At the r2SCAN+rVV10 level, an I atom (bonded to Si, and to W of the surface; one of 2 alike) of intact adsorbed SiH2I2 on pristine tungsten (110) substrate (coverage 0.88 per nm²) (remark: at best metastable, as a reacted form is lower) shows a bond distance R(I–Si) of 2.62 Å, an adsorbate–surface I–W bond length of 2.98 Å and a height h above the top non-H atom of the adsorbate-free slab of 3.1 Å. At the r2SCAN+rVV10 level, an I atom (bonded to Si, and to Si of the surface) of intact adsorbed SiI4 on clean (010) face of orthorhombic NiSi (Pnma, shortest axis b) (coverage 0.89 per nm²) (remark: the thin slab distorts; the surface is metastable, as it has a lower form; partly dissociated, with a bond stretched by over 18%; at best metastable, as a reacted form is lower) shows a bond distance R(I–Si) of 2.71 Å, an adsorbate–surface I–Si bond length of 2.72 Å and a height h above the top non-H atom of the adsorbate-free slab of 2.5 Å.